Crystal, Symmetry, Case, Functional, Remark, Result
SnSi4Se6S4, I-4, -, "Meep, on r2SCAN with the gap of HSE06", -, wire-grid polarizer extinction ratio at 193 nm 40.3 dB; optical transmission through the wire-grid polarizer (WGP) at 193 nm 26 %
Sr2GaNbO6, I4/m, "gap: G0W0, wavelength: 193, period: 100, width: 30, height: 150", "Meep, on r2SCAN with the gap of G0W0 from r2SCAN", -, wire-grid polarizer extinction ratio at 193 nm 43.3 dB; optical transmission through the wire-grid polarizer (WGP) at 193 nm 17 %
ReB3, P-3m1, -, "Meep, on r2SCAN", -, wire-grid polarizer extinction ratio at 193 nm 29.3 dB; optical transmission through the wire-grid polarizer (WGP) at 193 nm 28 %
NbV3O8, Immm, -, "Meep, on r2SCAN+U with the gap of HSE06", -, wire-grid polarizer extinction ratio at 193 nm 35.7 dB; optical transmission through the wire-grid polarizer (WGP) at 193 nm 27 %
Na4WO5, P-1, -, "Meep, on r2SCAN+U with the gap of HSE06", -, wire-grid polarizer extinction ratio at 193 nm 28.3 dB; optical transmission through the wire-grid polarizer (WGP) at 193 nm 28 %
CuAu2O4, I4_1/a, -, "Meep, on r2SCAN+U with the gap of HSE06", -, wire-grid polarizer extinction ratio at 193 nm 27.7 dB; optical transmission through the wire-grid polarizer (WGP) at 193 nm 28 %
CoFe2N3, Imm2, -, "Meep, on r2SCAN", -, wire-grid polarizer extinction ratio at 193 nm 12.8 dB; optical transmission through the wire-grid polarizer (WGP) at 193 nm 24 %
CuZnSeBr, R3m, -, "Meep, on r2SCAN with the gap of HSE06", -, wire-grid polarizer extinction ratio at 193 nm 35.3 dB; optical transmission through the wire-grid polarizer (WGP) at 193 nm 22 %
Cu3GeS4, I-42m, -, "Meep, on r2SCAN+rVV10", -, wire-grid polarizer extinction ratio at 193 nm 32.2 dB; optical transmission through the wire-grid polarizer (WGP) at 193 nm 27 %
Pb3As2, R-3m, -, "Meep, on r2SCAN", -, wire-grid polarizer extinction ratio at 193 nm 6.7 dB; optical transmission through the wire-grid polarizer (WGP) at 193 nm 23 %
wurtzite-derived orthorhombic ZnSnN2, Pna2_1, "gap: HSE06, wavelength: 193, period: 100, width: 30, height: 150", an index that was given by hand, with an index that was given by hand, wire-grid polarizer extinction ratio at 193 nm 46.1 dB; optical transmission through the wire-grid polarizer (WGP) at 193 nm 28 %; real part of the film's complex refractive index at 193 nm 2.24; Im(ñ) of the film at 193 nm 1.12
Pb10Hf3Sn7O30, R3, -, "Meep, on r2SCAN+rVV10 with the gap of HSE06", -, wire-grid polarizer extinction ratio at 193 nm 35.9 dB; optical transmission through the wire-grid polarizer (WGP) at 193 nm 20 %
La2Pd5GaO2, I4/mmm, -, "Meep, on r2SCAN", -, wire-grid polarizer extinction ratio at 193 nm 19.0 dB; optical transmission through the wire-grid polarizer (WGP) at 193 nm 27 %
Bi5Pd2Ge3Sb5O30, P312, -, "Meep, on r2SCAN+rVV10 with the gap of HSE06", -, wire-grid polarizer extinction ratio at 193 nm 50.2 dB; optical transmission through the wire-grid polarizer (WGP) at 193 nm 27 %
La5YO6Te3, Imm2, -, "Meep, on r2SCAN+rVV10 with the gap of HSE06", -, wire-grid polarizer extinction ratio at 193 nm 34.8 dB; optical transmission through the wire-grid polarizer (WGP) at 193 nm 25 %
Fe2SnS4, P-42m, -, "Meep, on r2SCAN with the gap of HSE06", -, wire-grid polarizer extinction ratio at 193 nm 28.4 dB; optical transmission through the wire-grid polarizer (WGP) at 193 nm 32 %
Bi2SF4, R-3m, -, "Meep, on r2SCAN with the gap of HSE06", -, wire-grid polarizer extinction ratio at 193 nm 14.4 dB; optical transmission through the wire-grid polarizer (WGP) at 193 nm 28 %
GeSb2O5, Cmc21, "gap: HSE06, wavelength: 193, period: 100, width: 30, height: 150", an index that was given by hand, with an index that was given by hand, wire-grid polarizer extinction ratio at 193 nm 40.0 dB; optical transmission through the wire-grid polarizer (WGP) at 193 nm 29 %; real part of the film's complex refractive index at 193 nm 2.16; Im(ñ) of the film at 193 nm 1.09
K2PdO2, Immm, "gap: HSE06, wavelength: 193, period: 100, width: 30, height: 150", "Meep, on PBEsol with the gap of HSE06", -, wire-grid polarizer extinction ratio at 193 nm 37.5 dB; optical transmission through the wire-grid polarizer (WGP) at 193 nm 24 %
Ca2GeSe4, Pnma, -, "Meep, on r2SCAN with the gap of HSE06", -, wire-grid polarizer extinction ratio at 193 nm 29.5 dB; optical transmission through the wire-grid polarizer (WGP) at 193 nm 27 %
Gd2Y2O4TeF2, R-3m, -, "Meep, on r2SCAN with the gap of HSE06", -, wire-grid polarizer extinction ratio at 193 nm 35.4 dB; optical transmission through the wire-grid polarizer (WGP) at 193 nm 22 %
GaGeNbO6, I-4, "gap: HSE06, wavelength: 193, period: 100, width: 30, height: 150", "Meep, on r2SCAN with the gap of HSE06", -, wire-grid polarizer extinction ratio at 193 nm 45.5 dB; optical transmission through the wire-grid polarizer (WGP) at 193 nm 28 %
In3GaN4, Pmn2_1, -, "Meep, on r2SCAN with the gap of HSE06", -, wire-grid polarizer extinction ratio at 193 nm 42.3 dB; optical transmission through the wire-grid polarizer (WGP) at 193 nm 26 %
PbHfO3, R-3, -, "Meep, on r2SCAN with the gap of HSE06", -, wire-grid polarizer extinction ratio at 193 nm 46.8 dB; optical transmission through the wire-grid polarizer (WGP) at 193 nm 27 %
Ta2VO6, P4_2/mnm, "gap: HSE06, wavelength: 193, period: 100, width: 30, height: 150", an index that was given by hand, with an index that was given by hand, wire-grid polarizer extinction ratio at 193 nm 45.0 dB; optical transmission through the wire-grid polarizer (WGP) at 193 nm 28 %; real part of the film's complex refractive index at 193 nm 2.18; Im(ñ) of the film at 193 nm 1.12
hexagonal La2O3, P-3m1, -, "Meep, on r2SCAN with the gap of HSE06", -, wire-grid polarizer extinction ratio at 193 nm 15.7 dB; optical transmission through the wire-grid polarizer (WGP) at 193 nm 25 %
CoRuP2, Pmn2_1, -, "Meep, on r2SCAN", -, wire-grid polarizer extinction ratio at 193 nm 25.6 dB; optical transmission through the wire-grid polarizer (WGP) at 193 nm 34 %
Fe7TaO12, C2/m, -, "Meep, on r2SCAN", -, wire-grid polarizer extinction ratio at 193 nm 21.2 dB; optical transmission through the wire-grid polarizer (WGP) at 193 nm 30 %
Rb2GeSbS4I, P2_1, -, "Meep, on r2SCAN+rVV10 with the gap of HSE06", -, wire-grid polarizer extinction ratio at 193 nm 38.6 dB; optical transmission through the wire-grid polarizer (WGP) at 193 nm 27 %
BiCu2O4, P2/m, -, "Meep, on r2SCAN+U with the gap of HSE06", -, wire-grid polarizer extinction ratio at 193 nm 24.5 dB; optical transmission through the wire-grid polarizer (WGP) at 193 nm 33 %
Sr4Mg8In3Ga3Al2N16, Cm, -, "Meep, on r2SCAN with the gap of HSE06", -, wire-grid polarizer extinction ratio at 193 nm 40.2 dB; optical transmission through the wire-grid polarizer (WGP) at 193 nm 29 %
Cu2V2O7, P2_1/c, "gap: HSE06, wavelength: 193, period: 100, width: 30, height: 150", "Meep, on r2SCAN+U with the gap of HSE06", -, wire-grid polarizer extinction ratio at 193 nm 37.3 dB; optical transmission through the wire-grid polarizer (WGP) at 193 nm 24 %